First-principles data

Calculations on an unsupported 3-cation-layer Hf0.5Zr0.5O2 (210) slab cleaved from the antipolar Pbca phase (Miller indices referred to a 10.0 × 5.2 × 5.1 Å cell, alternating Hf and Zr planes, clean surface) with r2SCAN+rVV10 (remark: not checked against measurements) yield a parent bulk phase energy with the monoclinic (P21/c) bulk set to zero of 22.0 meV per cation.
Calculations on an unsupported 8-cation-layer (011) slab cleaved from ferroelectric o-ZrO2 (Pca21) (polar axis c, with 1 × (O added as a peroxide) on each face per 38 Å² cell, faces named by its polarization as cut) with r2SCAN on r2SCAN+rVV10 geometries (remark: not checked against measurements) yield a parent bulk phase energy with the monoclinic (P21/c) bulk set to zero of 50.0 meV per cation.
With PBEsol on r2SCAN+rVV10 geometries, we obtain for an unsupported 6-cation-layer (001) slab cleaved from ferroelectric o-HfO2 (Pca21) (polar c axis, 2 O replaced by NH per 26 Å² cell on each surface, faces labeled by the as-cut polarization) (remark: not checked against measurements) a parent bulk phase energy with the monoclinic (P21/c) bulk set to zero of 60.0 meV per cation.